Calculated properties

- CrPTe$_3$ (space group C2/m, No. 12), +2% biaxial (001) strain at constant perpendicular cell length: LDA density of states within about 0.2 eV of the Fermi level 0.376 states/eV per atom, spin polarisation near the Fermi level -1.42 %, largest spin moment on one atom 3.304 μB
- In$_2$NSb (space group R3m, No. 160): vdW-DF-cx density of states within about 0.2 eV of the Fermi level 0.359 states/eV per atom, mean Fermi velocity 4.818 10⁵ m/s
- Hf$_2$InTe$_4$ (space group P2/m, No. 10), +2% [010] uniaxial strain: PBEsol density of states within about 0.2 eV of the Fermi level 0.412 states/eV per atom, energy relative to the unstrained cell 1.901 meV/atom, uniaxial stress, positive in tension 0.992 GPa
- Ca$_3$Ga$_4$Si$_2$ (space group C2/m, No. 12): LDA density of states within about 0.2 eV of the Fermi level 0.302 states/eV per atom
- Hf$_3$N$_4$Y$_2$ (space group P-3m1, No. 164), constrained to the Sc$_2$Hf$_3$N$_4$ lattice: BEEF-vdW (remark: doubtful) density of states within about 0.2 eV of the Fermi level 0.323 states/eV per atom
- AlNi$_4$Ru$_3$ (space group Pmmm, No. 47), +1.5% biaxial (001) strain at constant perpendicular cell length: PBEsol density of states within about 0.2 eV of the Fermi level 1.213 states/eV per atom, energy relative to the unstrained cell 8.573 meV/atom, mean in-plane stress, positive in tension 7.631 GPa
- CrIr$_3$ (space group Pm-3m, No. 221), -0.75% [111] uniaxial strain: WC density of states within about 0.2 eV of the Fermi level 0.724 states/eV per atom, mean Fermi velocity 5.702 10⁵ m/s, spin polarisation near the Fermi level 39.81 %, largest spin moment on one atom 1.619 μB
- A15 Nb$_3$Pt, biaxially strained by -3% in the (110) plane: PBEsol density of states within about 0.2 eV of the Fermi level 1.153 states/eV per atom, energy relative to the unstrained cell 34.39 meV/atom, mean in-plane stress, positive in tension -11.39 GPa
- TaP (space group P-62m): SCAN density of states within about 0.2 eV of the Fermi level 0.376 states/eV per atom
- AuInNi (space group Imma, No. 74), +1.6% [010] uniaxial strain: r2SCAN density of states within about 0.2 eV of the Fermi level 0.424 states/eV per atom, energy relative to the unstrained cell 0.951 meV/atom, uniaxial stress, positive in tension 1.186 GPa
- V2Pt6B (space group Fm-3m): r2SCAN (remark: doubtful) density of states within about 0.2 eV of the Fermi level 0.871 states/eV per atom
- Ni$_2$Ta (space group Cmmm, No. 65): r2SCAN density of states within about 0.2 eV of the Fermi level 1.115 states/eV per atom
- CoMnSi (space group P-62m, No. 189): LDA (VWN) density of states within about 0.2 eV of the Fermi level 0.849 states/eV per atom, spin polarisation near the Fermi level -16.33 %, largest spin moment on one atom 2.560 μB; vs measured: CoMnSi (TiNiSi type, Pnma): ordered moment = 2.6 μB (for Mn)
- Al$_7$Ti (space group Fm-3m, No. 225), biaxially strained by +2% in the (001) plane: PBEsol density of states within about 0.2 eV of the Fermi level 0.655 states/eV per atom, energy relative to the unstrained cell 5.748 meV/atom, mean in-plane stress, positive in tension 2.772 GPa
- Au$_2$GaMg (space group Fm-3m, No. 225), +2.4% biaxial (001) strain at constant perpendicular cell length: PBEsol density of states within about 0.2 eV of the Fermi level 0.302 states/eV per atom, mean Fermi velocity 10.45 10⁵ m/s, mean in-plane stress, positive in tension 4.205 GPa
- CTa$_2$Zr (space group Cmmm, No. 65): SCAN density of states within about 0.2 eV of the Fermi level 0.558 states/eV per atom, mean Fermi velocity 3.755 10⁵ m/s
- TiAl3-type InPd$_3$ (space group I4/mmm, No. 139), biaxially strained by -2% in the (001) plane: MS-B86bl density of states within about 0.2 eV of the Fermi level 0.551 states/eV per atom, mean Fermi velocity 5.163 10⁵ m/s, energy relative to the unstrained cell 5.248 meV/atom, mean in-plane stress, positive in tension -2.477 GPa
- CuPtRhTi (space group Pmmm, No. 47), at 3 gigapascals: HSE06 density of states within about 0.2 eV of the Fermi level 0.144 states/eV per atom
- Se$_5$SrY$_4$ (space group R-3m, No. 166), shear strain of +0.75% between the [0001] and [1-100] directions: MVS density of states within about 0.2 eV of the Fermi level 0.369 states/eV per atom
- Mo$_2$S$_2$Se$_4$Sn (space group P3m1, No. 156): OFR2 density of states within about 0.2 eV of the Fermi level 0.283 states/eV per atom
- ZrS (space group P4/nmm), +2% uniaxial strain along [100]: HSE12s density of states within about 0.2 eV of the Fermi level 0.495 states/eV per atom, mean Fermi velocity 5.710 10⁵ m/s
- Hf$_5$W$_2$ (space group R-3m, No. 166): PBEsol (remark: doubtful: the cells may differ in a second way, such as a distortion that only some of them made, so their differences needn't come from the stated change) density of states within about 0.2 eV of the Fermi level 1.389 states/eV per atom, shear modulus (Hill average) 30.36 GPa, Young's modulus (Hill average) 84.92 GPa, elastic constant C11 187.4 GPa, elastic constant C12 111.5 GPa, elastic constant C13 113.5 GPa
- AuInPdZr (space group F-43m, No. 216), biaxially strained by +1% in the (111) plane: LDA density of states within about 0.2 eV of the Fermi level 0.458 states/eV per atom, mean Fermi velocity 5.706 10⁵ m/s
- Cu$_2$RuSc$_4$Zn (space group R-3m, No. 166): WC density of states within about 0.2 eV of the Fermi level 0.703 states/eV per atom
- Co$_2$Hf$_2$InIr$_2$Pb (space group P-4m2, No. 115): BLYP density of states within about 0.2 eV of the Fermi level 1.145 states/eV per atom, largest spin moment on one atom 0.000 μB
- C$_5$MoSi$_3$W (space group R3m, No. 160), biaxially strained by -3% in the (0001) plane: PBEsol density of states within about 0.2 eV of the Fermi level 0.397 states/eV per atom, energy relative to the unstrained cell 33.70 meV/atom, mean in-plane stress, positive in tension -16.36 GPa
- AgAuZr$_6$ (space group Pm-3, No. 200), constrained to the Ti$_6$AgAu lattice: LDA density of states within about 0.2 eV of the Fermi level 1.040 states/eV per atom
- Ge3Si4C3 (space group R3m), +4.5% uniaxial strain along [11-20], other dimensions held: rMS-RPBEl density of states within about 0.2 eV of the Fermi level 0.110 states/eV per atom
- MnNi2Al3 (space group P4/mmm): r2SCAN (remark: not the ground state) density of states within about 0.2 eV of the Fermi level 0.430 states/eV per atom, spin polarisation near the Fermi level 2.20 %, largest spin moment on one atom 3.175 μB
- Si5Ge3C2 (space group Cm), at 3 GPa: PBEsol density of states within about 0.2 eV of the Fermi level 0.082 states/eV per atom
- Pt$_6$SnTa (space group P4/mmm, No. 123), biaxially strained by -3% in the (001) plane: OFR2 density of states within about 0.2 eV of the Fermi level 0.591 states/eV per atom, energy relative to the unstrained cell 33.43 meV/atom, mean in-plane stress, positive in tension -11.85 GPa
- AgAu$_8$ (space group I4/mmm, No. 139): vdW-DF3-opt2 density of states within about 0.2 eV of the Fermi level 0.267 states/eV per atom